{"formula": "Ti₂InC MAX phase", "case": "neutral missing In atom, In-rich chemical potentials", "xc": "r2SCAN", "E_form [eV]": 2.43}
{"formula": "Si", "case": "complex formed by a Bi substitutional and a Ge substitutional", "xc": "r2SCAN", "pairing energy (Bi_Si¹⁺ + Ge_Si⁰ → (Bi_Si–Ge_Si)¹⁺, isolated defects minus complex) [eV]": 0.03}
{"formula": "AgBi₂Se₃Cl", "sg": "P2₁/m", "case": "N substitutional on Se, 2e site at (0.05, 0.25, 0.15), most favorable growth conditions for the defect", "xc": "r2SCAN+rVV10 with HSE06 band edges", "defect formation energy at the valence band maximum (q = 0) [eV]": 3.58, "defect formation energy at the valence band maximum (q = -1) [eV]": 3.58}
{"formula": "MgNb₂O₄ (010) surface", "sg": "Pbcm", "case": "terminated by half a plane of Mg over 2 O", "xc": "r2SCAN", "half the trace of the surface stress tensor (tensile positive) [N/m]": -2.0}